We ran DD-r2SCANH with spin-orbit coupling on Sr2OI2 [Ibam] and found that its calculated E$_{g}$ is 5.21 eV.
We ran r²SCAN on hafnium lead carbide [P6$_{3}$/mmc, No. 194] and found that its magnetic moment per atom is 0.00 μB per atom.
We ran a photodiode's simulation (drift-diffusion, with HSE06's gap and carriers and r2SCAN+rVV10's spectrum) on Ba$_{3}$Si$_{4}$P$_{6}$ [P2$_{1}$/m, No. 11] and found that its photodetector bandwidth is 7.19 GHz, its product of 3 dB bandwidth and QE is 0.11 GHz and its photodiode saturation current density is 5271.2 A/cm².
When Hg2Nb2O7 [Fd-3m] is calculated with HSE, the calculated min. direct gap is 2.63 eV.
When MgTi$_{4}$N$_{5}$ [I4/m, No. 87] is calculated with r²SCAN, the minimum over directions of the phonon-limited resistivity ρ at 300 K (r2SCAN, with SOC correction if any) is 16.42 uOhm cm.
When Sc$_{2}$Zr$_{3}$C$_{4}$ [C2/m, No. 12] is calculated with r²SCAN, the incompressibility is 157 GPa.
When the (110) surface of La$_{5}$Hg$_{2}$ [C2/c, No. 15] is calculated with r²SCAN, the surface energy per unit area is 0.83 J m⁻².
When hexagonal barium titanium trisulfide [P6$_{3}$/mmc, No. 194] is calculated with r2SCAN+rVV10, the ρ$_{calc}$ is 4.10 g/cm3, the formation energy ΔE$_{cp}$ relative to the most competing phases is 11 meV/atom, the E$_{coh}$ is 5.24 eV/atom and the DOS(E$_{F}$) is 0.06 per eV per atom.